Calculated properties

compound, case, theory, "Bader net atomic charge on the reacting Ru atom, transition state [e]", "Bader net atomic charge on the reacting Hf atom, transition state [e]", "Bader net atomic charge on the reacting Cl atom, transition state [e]"
clean (0001) surface of Ru, "reaction HfCl4 → HfCl3* + Cl* (dissociative adsorption), 1.01 nm² supercell", r2SCAN+rVV10, -0.03, 2.06, -0.57